Computed values

TaN(001)/a-HfO2/TaN(001) MIM structure with 4.8 added oxygen atoms per nm², Hf atom (bonded to 6 O at 2.06 to 2.36 Å and 1 N at 2.51 Å; 2.6 Å from the defect's centre; 2.9 Å into the amorphous HfO2 from the electrode's outer plane) at H on O's site (1.9 Å into the amorphous HfO2 from the electrode's outer plane) in a stack / r2SCAN ΔSCF (remark: atoms' shifts narrowly missed their lab check; one small model of the interface; the stack has a lower, rebuilt form; includes a wider rearrangement of the stack; atoms move off their sites; the oxide's binding energies are probably too high) / Hf 4f core-level shift relative to the free HfF4 molecule (solid BE from EF, molecular BE from E_vac): -8.13 eV
TiN(001)/amorphous HfO2/TiN(001), Hf atom (bonded to 2 N at 2.01 to 2.15 Å and 4 O at 2.08 to 2.25 Å; bonded to the added N; 2.2 Å into the amorphous HfO2 from the electrode's outer plane) at N on O's site (2.4 Å into the amorphous HfO2 from the electrode's outer plane) in a stack / r2SCAN ΔSCF (remark: atoms' shifts narrowly missed their lab check; one small model of the interface; the stack has a lower, rebuilt form; includes a wider rearrangement of the stack; a final state screened by an electron from the metal, up to 1 eV under the poorly screened one; the oxide's binding energies are probably too high) / Hf 4f core-level shift relative to the free HfF4 molecule (solid BE from EF, molecular BE from E_vac): -9.59 eV
amorphous HfO2 between Ti3AlC(001) electrodes, Hf atom (bonded to 6 O at 2.00 to 2.30 Å; bonded to the added O; 2.7 Å into the amorphous HfO2 from the electrode's outer plane) at interstitial O (1.8 Å into the amorphous HfO2 from the electrode's outer plane) in a stack / LAK ΔSCF on r2SCAN geometries (remark: atoms' shifts narrowly missed their lab check; one small model of the interface; the stack's own moments are left out; a final state screened by an electron from the metal, up to 1 eV under the poorly screened one; the oxide's binding energies are probably too high) / Hf 4f core-level shift relative to the free HfF4 molecule (solid BE from EF, molecular BE from E_vac): -8.28 eV
monoclinic HfO2(010) between Mo(110) electrodes with 5.6 more O per nm², Hf atom (bonded to 1 H at 1.98 Å and 6 O at 2.06 to 2.29 Å; bonded to the added H; 2.7 Å into the monoclinic HfO2(010) from the electrode's outer plane) at interstitial H (1.6 Å into the monoclinic HfO2(010) from the electrode's outer plane) in a stack / LAK ΔSCF on r2SCAN geometries (remark: atoms' shifts narrowly missed their lab check; one small model of the interface; the oxide's binding energies are probably too high) / Hf 4f core-level shift relative to the free HfF4 molecule (solid BE from EF, molecular BE from E_vac): -8.98 eV